First-principles data

According to r2SCAN+U, RbBa2CeBr8 [#10] has a formation enthalpy of -2.29 eV atom⁻¹.
At the r2SCAN+rVV10 level, HoInTe2 [#166] shows a formation enthalpy of -1.13 eV atom⁻¹.
According to r2SCAN, VPd2Pt8 [C2/m] has a formation enthalpy of -0.24 eV atom⁻¹.
At the r2SCAN+rVV10 level, MnPd3Te8 [#12] shows a formation enthalpy of -0.35 eV atom⁻¹.
At the r2SCAN level, BaPdPt2Si2 [#164] shows a formation enthalpy of -0.87 eV atom⁻¹.
According to r2SCAN+rVV10, C4HBr2NO2 [#14] has a formation enthalpy of -0.29 eV atom⁻¹.
At the r2SCAN level, Ca3Cd2In [#65] shows a formation enthalpy of -0.45 eV atom⁻¹.
At the r2SCAN level, ordered Ta0.5Nb0.5V2 [#216] shows a formation enthalpy of -0.08 eV atom⁻¹.